SiGe in No. 11, -2.4% biaxial strain parallel to (001); GFN1-xTB (tight binding); lowest q = 0 optical phonon frequency ν$_{opt}$ (minus sign if imaginary): 64.06 cm^-1
B20 CoSi in P213, -4.5% biaxial strain in the (001) plane; GFN1-xTB (tight binding); lowest q = 0 optical phonon frequency ν$_{opt}$ (minus sign if imaginary): 148.8 cm^-1
CdZnGa4O8 in F-43m; MACE-MPA-0+D3(BJ) (machine-learned potential); lowest q = 0 optical phonon frequency ν$_{opt}$ (minus sign if imaginary): 119.0 cm^-1
ferroelectric LiTaO3 in R3c, -1.5% uniaxial strain along [11-20]; PET-MAD-S 1.6+D3(BJ) (machine-learned potential); lowest q = 0 optical phonon frequency ν$_{opt}$ (minus sign if imaginary): 148.5 cm^-1
TiNi$_3$ in No. 221, cell parameters taken from FeNi$_3$; EAM (force field); lowest q = 0 optical phonon frequency ν$_{opt}$ (minus sign if imaginary): 213.7 cm^-1
PbSi$_4$C$_5$ in No. 119; PET-OMat-S (machine-learned potential); lowest q = 0 optical phonon frequency ν$_{opt}$ (minus sign if imaginary): 105.6 cm^-1
PbAl$_2$HfO$_6$ in No. 123, 6 GPa; PET-OMAD-S (machine-learned potential); lowest q = 0 optical phonon frequency ν$_{opt}$ (minus sign if imaginary): -216.1 cm^-1
BaCaCd$_4$Sb$_4$ in No. 10; DFT (PBE); lowest q = 0 optical phonon frequency ν$_{opt}$ (minus sign if imaginary): 40.39 cm^-1
HfZr in P-6m2, +3% biaxial strain in the (0001) plane, other dimensions held; DFT (PBE); lowest q = 0 optical phonon frequency ν$_{opt}$ (minus sign if imaginary): 82.56 cm^-1
ThCN in No. 12, +1% biaxial strain parallel to (100); DFT (PBEsol) (remark: doubtful: the cell isn't fully relaxed); lowest q = 0 optical phonon frequency ν$_{opt}$ (minus sign if imaginary): 94.89 cm^-1; average ε$_∞$: 7.539; long-wavelength refractive index n$_∞$ averaged over polarisation directions: 2.746
YMnC in P4/nmm; DFT (PBEsol); lowest q = 0 optical phonon frequency ν$_{opt}$ (minus sign if imaginary): 99.91 cm^-1
CuPt-ordered In2PAs in R3m; DFT (PBEsol); lowest q = 0 optical phonon frequency ν$_{opt}$ (minus sign if imaginary): 46.22 cm^-1
MgZnO$_2$ in No. 156, +1.5% [11$\bar{2}$0] uniaxial strain; DFT (PBEsol); lowest q = 0 optical phonon frequency ν$_{opt}$ (minus sign if imaginary): 130.3 cm^-1; average ε$_∞$: 3.817; long-wavelength refractive index n$_∞$ averaged over polarisation directions: 1.954
BYNO in No. 225; DFT (PBEsol); lowest q = 0 optical phonon frequency ν$_{opt}$ (minus sign if imaginary): -103.2 cm^-1; average ε$_∞$: 4.877; long-wavelength refractive index n$_∞$ averaged over polarisation directions: 2.208; optical anisotropy Δn (n$_e$ − n$_o$): 0.000
SrHfSb$_2$Te$_2$ in No. 99; DFT (PBE); lowest q = 0 optical phonon frequency ν$_{opt}$ (minus sign if imaginary): 44.40 cm^-1
zinc-blende aluminium phosphide, +2.4% [110] uniaxial strain; PET-OMat-S+D3(BJ) (machine-learned potential); lowest q = 0 optical phonon frequency ν$_{opt}$ (minus sign if imaginary): 434.4 cm^-1